Simulation summary

At the SevenNet-l3i5 (machine-learned potential) level, SnGe13 [Cm] shows a shear modulus (Hill average) of 24.09 GPa and a Young's modulus (Hill average) of 63.38 GPa.
At the PBE+D3(BJ) level, trigonal TiSn3Se8 [P-3m1, no. 164] shows a lattice constant a of 3.766 Å, a lattice constant c of 23.86 Å, a density of 5.869 g/cm³, a mean distance to the nearest neighbour of 2.684 Å, a shortest distance from Ti to its first shell of neighbours of 2.605 Å and a longest distance from Ti to its first shell of neighbours of 2.605 Å.
According to GW (G0W0 from PBE), Sn2OF2 [C2/m] has a calculated band gap of 3.44 eV.
At the PET-OMat-S (machine-learned potential) level, rhombohedral Al4C2Ge [R3m, no. 160] (12 GPa) shows a volume of 13.1 Å³/atom.
At the DFT-PBE level, orthorhombic LiAgGeO3 [Pmm2, no. 25] (under uniaxial strain of +1% in the [001] direction) shows a volume of 14.1 Å³/atom.
At the DFT-r2SCAN level, a 2D form of ordered HfS1.5Se0.5 shows an ionization potential of 6.25 eV.
At the DFT-PBEsol level, YPtSb [F-43m] (-2% biaxial strain in the (001) plane) shows a hole mass (harmonic mean over directions) of 0.113 m_e, an energy relative to the unstrained cell of 11.48 meV/atom and a mean in-plane stress, positive in tension of -4.050 GPa.
At the mBJ level, monoclinic In4Ga3As3Sb4 [Cm, no. 8] shows a calculated smallest direct gap of 0.421 eV.
At the r²SCAN+rVV10 level, rhombohedral Li2OsFeN6 [R-3, no. 148] shows a magnetic moment of 0.00 μB/atom.
According to PBE0+D4, tetragonal ordered Ga0.75Al0.25As [P-4m2, no. 115] (+2% biaxial (001) strain at constant perpendicular cell length) has a calculated smallest direct gap of 1.778 eV. In experiments on Ga0.75Al0.25As (alloy, F-43m), the band gap is 1.81 eV (film, 300 K, direct, reflectivity).
According to DFT-PBEsol, hexagonal La2O3 [P6/mmm, no. 191] has an energy relative to the Ia-3 structure of 245.0 meV/atom.
According to DFT-r2SCAN, orthorhombic AgCd2CCl [Imma, no. 74] (atomic ordering with Ima2 symmetry) has a formation energy of 0.16 eV/atom.
According to RPBE, hexagonal Sc2ZnGeO6 [P-6m2, no. 187] has an electron effective mass of 0.49 m_e.
According to DFT-r2SCAN, orthorhombic ordered Ga2S1.5Te1.5 [Immm, no. 71] (2 GPa) has a volume of 21.5 Å³/atom.
At the DFT-PBE level, tetragonal KNbO3 (under uniaxial strain of +0.8% in the [100] direction) shows a calculated band gap of 1.45 eV.
At the PBE+D3(BJ) level, rhombohedral VSeTe [R3m, no. 160] shows a formation energy of -0.49 eV/atom.